thermal ALD cycle IrCl(CO)3 / purge / HCOOH / purge for Ir on Ir(111), doses: 10 Pa for 2 s then 100 Pa for 10 s, with 5 s purges
functional: a mean-field microkinetic model on rev-vdW-DF2 (worse than guessing on published processes)
remark: this model missed its lab check; the model has no sink for the precursor's carbon, so any that stays limits growth; no sign that the precursor is stable
highest temperature of the ALD window, scanned from 50 to 400 °C: 225 °C

thermal ALD of Rh on Rh(211) from Rh(C2H4)2Cp, then O3, then H2, doses: 10 Pa for 2 s then 100 Pa for 10 s then 100 Pa for 10 s, with 5 s purges
functional: a mean-field microkinetic model on rev-vdW-DF2 (worse than guessing on published processes)
remark: this model missed its lab check; every site acts as a step edge in the model; the precursor already loosens a ligand as it lands; the model has no sink for the precursor's carbon, so any that stays limits growth; no sign that the precursor is stable; saturation is unsure, as dense layers rebuild the surface; the precursor may go on decomposing, so the real window may end far lower; the film may be impure
highest temperature of the ALD window, scanned from 50 to 400 °C: 400 °C

thermal ALD of Mo on Mo(321) from MoCp(CO)2(NO), then O2, doses: 10 Pa for 2 s then 100 Pa for 10 s, with 5 s purges
functional: a mean-field microkinetic model on r2SCAN+rVV10//rev-vdW-DF2 (worse than guessing on published processes)
remark: this model missed its lab check; every site acts as a step edge in the model; the model has no sink for the precursor's carbon, so any that stays limits growth; no sign that the precursor is stable; saturation is unsure, as dense layers rebuild the surface
highest temperature of the ALD window, scanned from 50 to 400 °C: 400 °C

Ru-on-Ru(0001) thermal ALD with (η⁴-TMM)Ru(CO)3 dosed first, O2 second and CH3OH third, doses: 10 Pa for 2 s then 100 Pa for 10 s then 100 Pa for 10 s, with 5 s purges, tmm: trimethylenemethane
functional: a mean-field microkinetic model on rev-vdW-DF2 (worse than guessing on published processes)
remark: this model missed its lab check; the model has no sink for the precursor's carbon, so any that stays limits growth; no sign that the precursor is stable; the precursor may go on decomposing, so the real window may end far lower; the film may be impure
highest temperature of the ALD window, scanned from 50 to 400 °C: 375 °C